Calculated properties

[DFT-HSE06] Si, C-Sn pair (C_i–Sn_Si), net spin 1 μB at charge +1 and 0 μB at charge 0 (remark: from an extrapolated curve; such barriers missed their lab check, and real ones can be far lower): classical electron capture barrier at charge +1 from the configuration coordinate diagram = 1.28 eV
[DFT-r2SCAN] AlN, Ag at the Al position (Ag_Al), net spin 1 μB at charge -1 and 0 μB at charge -2 (remark: the carrier changes its orbital on the way; such barriers missed their lab check, and real ones can be far lower): classical electron capture barrier at charge -1 from the configuration coordinate diagram = 2.22 eV, Eb (Marcus), electron capture, q = -1 = 2.11 eV, ΔEb for h⁺ capture (Marcus), initial charge state -2 = 0.90 eV
[DFT-r2SCAN] monoclinic HfO2 (P2_1/c), H-W pair (H_i–W_Hf), net spin 2 μB at charge -1 and 1 μB at charge -2, in a metastable form at charge -1 (remark: the host also self-traps holes; such barriers missed their lab check, and real ones can be far lower): classical h⁺ capture barrier (CCD curve crossing, q_initial = -2) = 2.20 eV
[DFT-HSE06] alpha-Al2O3 (R-3c), W on Al's site, net spin 0 μB at charge +3 and 1 μB at charge +2 (remark: the carrier changes its orbital on the way; a lower state was found; such barriers missed their lab check, and real ones can be far lower): classical h⁺ capture barrier (CCD curve crossing, q_initial = +2) = 0.27 eV, ΔEb for h⁺ capture (Marcus), initial charge state +2 = 0.24 eV
[DFT-HSE06] HfZrO4 (Pc), Sb at the Hf position (Sb_Hf), net spin 1 μB at charge 0 and 0 μB at charge -1 (remark: one charge is never the lowest (negative U); the host also self-traps holes; such barriers missed their lab check, and real ones can be far lower): classical h⁺ capture barrier (CCD curve crossing, q_initial = -1) = 0.89 eV, ΔEb for h⁺ capture (Marcus), initial charge state -1 = 0.65 eV